Calculated properties

| Crystal | Space group | System | experimental value | Functional | Remark | Specific surface energy [J/m2] |
|---|---|---|---|---|---|---|
| PtTiGe2 | Pmc21 | (010)-oriented surface, 6.4 Å thin film | - | r2SCAN+rVV10 | doubtful: it includes the strain energy of another functional's geometry | 1.65 |
| CdHg2Zn2Se5 | I-4m2 | (100) surface, 8.3 Å film | - | HISS | doubtful: it includes the strain energy of another functional's geometry | 0.28 |
| ordered Cd0.75Zn0.25S0.75Te0.25 | P3m1 | (11-20)-oriented surface, 4.1 Å thin film | - | r2SCAN+SOC | doubtful: it includes the strain energy of another functional's geometry | 0.23 |
| Zr4BTe4 | C2/m | (010)-oriented surface, 5.6 Å thin film | - | PET-OMAD-S (machine-learned potential) | - | 1.12 |
| Mo2Ta5 | I4/mmm | (001)-oriented surface, 11.4 Å thin film | - | HSE06 | doubtful: it includes the strain energy of another functional's geometry | 2.96 |
| YPt5Al2 | I4/mmm | (100) surface, 10.2 Å film | - | r2SCAN+SOC | doubtful: it includes the strain energy of another functional's geometry | 1.83 |
| indium(I) selenide | Cmcm | (001)-oriented surface, 12.0 Å thin film | - | SOGGA | doubtful: it includes the strain energy of another functional's geometry | 0.28 |
| Sc4CSn2 | I4/mmm | (001) surface, 22.2 Å film | - | PBEsol | - | 0.69 |
| IrYO4 | P21/c | (001)-oriented surface, 10.8 Å thin film | - | PBEsol | - | 1.27 |
| Ni2CaO5 | Pmmn | (100)-oriented surface, 3.6 Å thin film | - | r²SCAN | - | 0.55 |
| Co3Nb | Pmmn | (100)-oriented surface, 8.2 Å thin film | - | PBEsol | - | 2.67 |
| Al3Cu2CoZrHf2 | Amm2 | (110)-oriented surface, 7.5 Å thin film | - | SOGGA | doubtful: it includes the strain energy of another functional's geometry | 2.56 |
| Mo2TaN3 | P-31m | (10-10)-oriented surface, 12.9 Å thin film | - | r²SCAN | - | 2.66 |
| NiPd2RuGe2 | P42/nmc | (001)-oriented surface, 6.4 Å thin film | - | PET-OMat-S (machine-learned potential) | - | 1.07 |
| Cu4Au | I4/m | (110)-oriented surface, 4.1 Å thin film | Cu0.8Au0.2 (alloy): mean surface energy = 1.16 J/m² (1123 K) | HSE06 | doubtful: it includes the strain energy of another functional's geometry | 1.41 |
| Pd3PtMg2 | Cmmm | (010)-oriented surface, 18.2 Å thin film | - | r2SCAN+SOC | - | 1.44 |